Simulation summary

compound  symmetry  functional  result  experimental value
Ca1 In1 Sc1 Se6 Te1  C2, monoclinic  r2SCAN+rVV10  shear elastic modulus 23 GPa; Young's modulus E 57 GPa  -
Lu4 Pd3  P4/mmm, tetragonal  a learned potential, harmonic, on a structure that the potential relaxed and DFT didn't  frequency of the softest zone-centre optic mode with a machine-learning interatomic potential (negative when imaginary) -10 cm-1; highest zone-centre mode wavenumber from an ML force field neglecting LO/TO splitting 137 cm-1; lowest phonon frequency at cell-doubling wavevectors from a machine-learning potential (negative if imaginary) -21 cm-1; wavenumber of the largest imaginary mode from a machine-learned force field (written as negative, 0 if absent) -21 cm-1; phonon ω_max (MLIP) 141 cm-1  -
Si2 W1  Cccm, orthorhombic  r²SCAN  E_form -0.27 eV per atom  Si2 W1 (I4/mmm): formation enthalpy -22.168 kcal/mol (298 K)
CsCuTe  Cmcm  HSE06  calculated band gap E_g 2.64 eV  -